DFT results

According to r²SCAN on HSE06 geometries, interstitial W in wurtzite GaN [P63mc] (charge +1, spin 1/2, about Cs symmetry, nucleus: Ga with 4 N at 1.93 to 1.96 Å, 4.01 Å from the atom with the most spin, mean of 2 alike) (remark: the isotropic part lacks core polarization; in a test radical the isotropic part was over 25% off the all-electron value) has an isotropic hf interaction constant a of ⁶⁹Ga of -6.08 MHz and a ⁶⁹Ga anisotropic hyperfine parameter b (A∥ = a + 2b) of 0.92 MHz.
According to PBEsol on HSE06 geometries, the Li<sub>Ga</sub>–N<sub>O</sub> complex in beta-Ga<sub>2</sub>O<sub>3</sub> [C2/m] (charge +2, spin 1/2, on the Ga site with 4 O at a mean 1.84 Å and the O site with 3 Ga at a mean 1.87 Å, about C1 symmetry, nucleus: Ga with 6 O at 1.91 to 2.17 Å, 3.03 Å from the atom with the most spin) (remark: the isotropic part lacks core polarization) has an isotropic hf interaction constant a of ⁶⁹Ga of 72.2 MHz and a ⁶⁹Ga anisotropic hyperfine parameter b (A∥ = a + 2b) of 5.00 MHz.